DFT results

Formula & Symmetry & System & Method & Remark & Calculated band gap [eV] \\
\hline
Ca2ZnGe & Fm-3m & - & HSE06 & - & 0.0 \\
SrSb$_4$O$_6$Br$_2$ & #139 & - & rVV10 & - & 0.0 \\
U$_2$N$_2$Te & #139 & applied [100]–[001] shear of +3.6% & r2SCAN & - & 0.0 \\
BaMoAsO$_6$ & #163 & - & HSE06 & - & 1.7 \\
Hf$_3$Co$_6$B$_3$Si$_2$Ge & #42 & -2.25% (001) biaxial strain, out-of-plane dimension fixed & MVS & - & 0.0 \\
CrPt$_2$ & #63 & - & vdW-DF-cx & - & 0.0 \\
yttrium disilicate (Y$_2$Si$_2$O$_7$) & #227 & -0.5% axial strain in the [110] direction & HSE06 & - & 6.7 \\
ordered Hg$_{0.75}$Zn$_{0.25}$Te & #25 & - & WC & doubtful: so small a gap may close between the k-points & 0.1 \\
InAlAs2 & P3m1 & -2% biaxial strain in the (11-20) plane & LAK & - & 1.4 \\
Ba4Zr3TiO12 & P4/mmm & - & HSE03 & - & 2.9 \\
NbCuCo & P63/mmc & - & HSE06 & - & 0.0 \\
ordered CdSn$_2$Se$_{2.5}$Te$_{0.5}$ & #156 & - & PBEsol & - & 0.0 \\